First-principles data

Calculations on FeSi-type PdAl ([110]–[001] shear strain: +1.5%) with DFT (PBEsol) yield a wavenumber of the lowest-lying optical phonon at the Brillouin zone centre (negative if imaginary) of 130.5 cm⁻¹.
With hybrid DFT (HSE06), we obtain for In2Ga2As3P [C2] a mean atomic volume of 24.8 Å3/atom.